Simulation summary

When P incorporated on the N sublattice neighboring a F interstitial defect in wurtzite gallium nitride (space group No. 186) (net magnetization 0 μB (q = +1), 1 μB (q = 0)) is calculated with r2SCAN meta-GGA (remark: one charge is never the lowest (negative U)), the ΔQ (+1/0) is 6.06 amu^½ Å and the ΔR_max between charge states +1 and 0 is 0.81 Å. We ran DD-r²SCAN on Cu incorporated on the Zn sublattice neighboring a vacant O site in wurtzite zinc oxide (net magnetization 1 μB (q = 0), 0 μB (q = -1)) (remark: one charge is never the lowest (negative U)) and found that its ΔQ (0/-1) is 4.77 amu^½ Å and its ΔR_max between charge states 0 and -1 is 0.53 Å. We ran HSE06 hybrid DFT on B incorporated on the Si sublattice neighboring C incorporated on the N sublattice in β-silicon nitride (N site type: 3 × Si at mean 1.73 Å, spin polarization 1 μB at q = +1 and 0 μB at q = 0) and found that its ΔQ (+1/0) is 2.95 amu^½ Å and its ΔR_max between charge states +1 and 0 is 0.58 Å. We ran DD-r²SCAN on Mg incorporated on the Zn sublattice neighboring a vacant Zn site in InGaZnO4 (IGZO) (space group No. 10) (no cation disorder, net spin moment per supercell 1 μB in charge state +1 and 0 μB in charge state 0) (remark: one charge is never the lowest (negative U)) and found that its ΔQ (+1/0) is 3.29 amu^½ Å and its ΔR_max between charge states +1 and 0 is 0.29 Å. When interstitial H atom in the vicinity of the a-La2O3/a-HfO2 interface (0.1 Å from interface 1 in a-La2O3, bonded to 1 O for q = +1 and to 1 Hf + 2 La for q = -1) is calculated with HSE06 hybrid DFT (remark: one site in one model; this method missed its lab check; includes rebonding), the ΔQ (+1/-1) is 9.7 amu^½ Å. We ran HSE06 hybrid DFT on N on a lattice site neighboring a Ni interstitial defect in diamond cubic silicon (space group No. 227) (net magnetization 1 μB (q = 0), 0 μB (q = -1)) and found that its ΔQ (0/-1) is 1.65 amu^½ Å and its ΔR_max between charge states 0 and -1 is 0.11 Å. We ran HISS on Au incorporated on the Cd sublattice in zinc blende cadmium telluride (net magnetization 1 μB (q = 0), 0 μB (q = -1)) and found that its ΔQ (0/-1) is 3.92 amu^½ Å and its ΔR_max between charge states 0 and -1 is 0.09 Å. We ran r2SCAN meta-GGA on Mg incorporated on the B sublattice in zinc blende boron nitride (net magnetization 1 μB (q = 0), 0 μB (q = -1)) (remark: depends on the cell's size) and found that its ΔQ (0/-1) is 0.24 amu^½ Å and its ΔR_max between charge states 0 and -1 is 0.03 Å. We ran HSE06 hybrid DFT on S on O's site in HfZrO4 (space group Pc) (on the O site with 2 Hf + 2 Zr neighbours at a mean 2.19 Å, net spin 1 μB at charge +5 and 0 μB at charge +4, in a metastable form at charge +5) (remark: it has rearranged away from the named sites; one charge is never the lowest (negative U); an unsure charge correction; a lower structure may be missing) and found that its ΔQ (+5/+4) is 2.70 amu^½ Å and its ΔR_max between charge states +5 and +4 is 0.16 Å. We ran DD-r²SCAN on Cd incorporated on the In sublattice in bixbyite indium oxide (space group No. 206) (In site type: 6 × O at mean 2.19 Å, spin polarization 2 μB at q = +1 and 1 μB at q = 0) (remark: the same atoms are lower as another defect) and found that its ΔQ (+1/0) is 3.71 amu^½ Å and its ΔR_max between charge states +1 and 0 is 0.19 Å. We ran HSE06 hybrid DFT on substitutional Zn on an Hf site near the amorphous HfO2/amorphous InGaZn4O7 interface (layer: amorphous HfO2, distance from interface 2: 1.1 Å, bonded atoms: 6 O) (remark: one site in one model; a metastable level; involves a charge at which the stack's own anions bond to each other; this method missed its lab check; includes rebonding) and found that its ΔQ (0/-1) is 18.6 amu^½ Å. When substitutional Zn on an Al site near the amorphous Al2O3/amorphous InGaZn4O7 interface (layer: amorphous Al2O3, distance from interface 2: 5.1 Å, bonded atoms: 5 O) is calculated with HSE06 hybrid DFT (remark: one site in one model; includes a wider rearrangement of the stack; involves a charge at which the stack's own anions bond to each other; not converged with the cell's size; this method missed its lab check; includes rebonding), the ΔQ (+1/-1) is 13.3 amu^½ Å. We ran DD-r²SCAN on Sc on Y's site in cubic Y2O3 (space group Ia-3) (on the Y site with 6 O neighbours at a mean 2.28 Å, net spin 0 μB at charge 0 and 1 μB at charge -1) and found that its ΔQ (0/-1) is 2.85 amu^½ Å and its ΔR_max between charge states 0 and -1 is 0.14 Å. We ran HISS on a vacancy neighboring a H interstitial defect in diamond (carbon) (net magnetization 0 μB (q = +1), 1 μB (q = 0)) (remark: may be a broken-symmetry spin state) and found that its ΔQ (+1/0) is 0.36 amu^½ Å and its ΔR_max between charge states +1 and 0 is 0.07 Å. We ran HSE06 hybrid DFT on substitutional Zn on an Hf site near the amorphous HfO2/amorphous InGaZnO4 interface (layer: amorphous HfO2, distance from interface 2: 5.5 Å, bonded atoms: 7 O) (remark: one site in one model; a metastable level; involves a charge at which the stack's own anions bond to each other; this method missed its lab check; includes rebonding) and found that its ΔQ (0/-1) is 13.8 amu^½ Å. When a P vacancy near the interface of Al2O3 on In-terminated InP(001) (1.9 Å into the InP from interface 2, the lower cation-terminated (001) face of InP against Al2O3, at a site bonded to 4 In) is calculated with HSE06 hybrid DFT (remark: one site in one model; one charge is only metastable; includes a wider rearrangement of the stack; this method missed its lab check; includes rebonding), the ΔQ (0/-3) is 27.6 amu^½ Å. When interstitial H near the interface of Si2N2O on Si(001) (4.5 Å into the amorphous Si2N2O from interface 2, bonded to 1 N at charge +1, bonded to 1 N at charge -1) is calculated with HSE06 hybrid DFT (remark: one site in one model; one charge is only metastable; its depth differs with its charge; this method missed its lab check; includes rebonding), the ΔQ (+1/0) is 7.6 amu^½ Å. When Tc incorporated on the Al sublattice in 2H-aluminum nitride (net magnetization 5 μB (q = -1), 4 μB (q = -2)) is calculated with HSE06 hybrid DFT, the ΔQ (-1/-2) is 2.84 amu^½ Å and the ΔR_max between charge states -1 and -2 is 0.26 Å. When F on O's site next to a vacancy of O in α-quartz SiO2 (space group P3221) (net spin 1 μB at charge 0 and 0 μB at charge -1, in a metastable form at charge 0) is calculated with r2SCAN meta-GGA (remark: it has rearranged away from the named sites), the ΔQ (0/-1) is 7.30 amu^½ Å and the ΔR_max between charge states 0 and -1 is 0.73 Å. We ran HSE06 hybrid DFT on Al on Ti's site in tetragonal SrTiO3 (space group I4/mcm) (net spin 1 μB at charge 0 and 0 μB at charge -1) (remark: one charge is never the lowest (negative U); depends on the cell's size; may include a distortion of the host itself) and found that its ΔQ (0/-1) is 2.65 amu^½ Å and its ΔR_max between charge states 0 and -1 is 0.15 Å. We ran HSE06+D3(BJ) on V_O near the a-Al2O3/1L-WSe2 interface (layer: amorphous Al2O3, distance from interface 1: 4.8 Å, bonded atoms: 3 Al) (remark: one site in one model; a metastable level; this method missed its lab check; includes rebonding) and found that its ΔQ (+1/0) is 8.0 amu^½ Å. When interstitial O near the interface of HfO2/SiO2 on Si(110) (in amorphous SiO2, 1.1 Å from interface 1 (SiO2 on the top Si(110) surface), bonded to 2 Si for q = 0 and 2 Si for q = -2) is calculated with HSE06 hybrid DFT (remark: one site in one model; one charge is only metastable; its rebonding leaves an atom further out short of a bond; the defect moves or rebonds away from this site; this method missed its lab check; includes rebonding), the ΔQ (0/-2) is 13.1 amu^½ Å. We ran HSE06 hybrid DFT on a Mo interstitial defect in alpha-alumina (space group No. 167) (net magnetization 1 μB (q = +1), 0 μB (q = 0)) and found that its ΔQ (+1/0) is 0.98 amu^½ Å and its ΔR_max between charge states +1 and 0 is 0.07 Å. We ran r2SCAN meta-GGA on P on C's site next to Ti on Si's site in 4H-SiC (space group P63mc) (on the quasi-cubic site of C and the quasi-cubic site of Si, net spin 0 μB at charge +1 and 1 μB at charge 0) and found that its ΔQ (+1/0) is 0.76 amu^½ Å and its ΔR_max between charge states +1 and 0 is 0.08 Å. We ran DD-r²SCAN on a Si-on-Hf antisite in hafnon (hafnium silicate) (net magnetization 1 μB (q = +1), 0 μB (q = 0)) (remark: the same atoms are lower as another defect) and found that its ΔQ (+1/0) is 2.77 amu^½ Å and its ΔR_max between charge states +1 and 0 is 0.15 Å. We ran DD-r²SCAN on C incorporated on the O sublattice neighboring a vacant O site in monoclinic hafnium oxide (space group No. 14) (4-fold Hf-coordinated O site (mean distance 2.20 Å) and 3-fold Hf-coordinated O site (mean distance 2.08 Å), total magnetic moment 1 μB for q = +3 and 0 μB for q = +2, metastable configuration for q = +3) (remark: it has rearranged away from the named sites; one charge is never the lowest (negative U)) and found that its ΔQ (+3/+2) is 3.33 amu^½ Å and its ΔR_max between charge states +3 and +2 is 0.16 Å. When interstitial H near the interface of GeO2 on Ge(110) (2.4 Å into the Ge from interface 2, bonded to 2 Ge at charge +1, bonded to 1 Ge at charge -1) is calculated with HSE06 hybrid DFT (remark: one site in one model; this method missed its lab check; includes rebonding), the ΔQ (+1/-1) is 8.7 amu^½ Å. When O vacancy near the amorphous ZrO2/amorphous Al2O3 interface (layer: amorphous Al2O3, distance from interface 1: 5.2 Å, bonded atoms: 3 Al) is calculated with HSE06 hybrid DFT (remark: one site in one model; a nearby site is lower; a lower state of another sort isn't counted; a lower structure may be missing; this method missed its lab check; includes rebonding), the ΔQ (+2/0) is 13.8 amu^½ Å. We ran r2SCAN meta-GGA on Pd incorporated on the Sn sublattice in rutile tin dioxide (space group No. 136) (net magnetization 0 μB (q = 0), 1 μB (q = -1)) (remark: one charge would lose its carrier to a band) and found that its ΔQ (0/-1) is 1.55 amu^½ Å and its ΔR_max between charge states 0 and -1 is 0.17 Å. When vacant O site near the boundary between SiO2 and GaN(1-100) (layer: amorphous SiO2, distance from interface 1: 4.5 Å, bonded atoms: 2 Si) is calculated with HSE06 hybrid DFT (remark: one site in one model; not converged with the cell's size; this method missed its lab check; includes rebonding), the ΔQ (+2/0) is 14.2 amu^½ Å. We ran r2SCAN meta-GGA on F incorporated on the O sublattice in wurtzite beryllium oxide (overall spin moment 1 μB when the defect charge is -2, 0 μB when it is -3, metastable arrangement when it is -2) (remark: it has rearranged away from the named sites; one charge is never the lowest (negative U)) and found that its ΔQ (-2/-3) is 4.66 amu^½ Å and its ΔR_max between charge states -2 and -3 is 0.84 Å. We ran HSE06 hybrid DFT on C incorporated on the O sublattice neighboring a H interstitial defect in monoclinic gallium oxide (O site type: 3 × Ga at mean 1.91 Å, spin polarization 0 μB at q = +1 and 1 μB at q = 0, metastable minimum used for q = +1) (remark: one charge is never the lowest (negative U)) and found that its ΔQ (+1/0) is 6.42 amu^½ Å and its ΔR_max between charge states +1 and 0 is 0.83 Å.